DFT results

## ordered NbAs$_{0.375}$P$_{0.625}$ (space group Amm2), oxygen on the phosphorus site (site 4 of 4), 1 in 10
mBEEF results
remark: doubtful: it includes the strain energy of another functional's geometry
substitution energy: -0.37 eV